r²SCAN+rVV10 run on C21H14O2Se [P1] finished: number of 2p electrons per carbon atom in filled states = 2.8, centre of gravity of the occupied C 2p states with respect to the top of the valence band = -5.10 eV, number of 1s electrons per hydrogen atom in filled states = 0.7, centre of gravity of the occupied H 1s states with respect to the top of the valence band = -6.08 eV, number of 2p electrons per oxygen atom in filled states = 4.2, centre of gravity of the occupied O 2p states with respect to the top of the valence band = -4.72 eV
DFT-r2SCAN run on La₃GdO₄Cl₄ [Pmm2, #25] finished: total magnetic moment per atom = 0.00 Bohr magnetons per atom
r²SCAN+rVV10 run on C7H7I2N [Pbcn] finished: heat of formation = 0.02 eV per atom
DFT-r2SCAN run on Ca₃MnNb₃N₈ [R3̄m, #166] finished: heat of formation = -1.17 eV per atom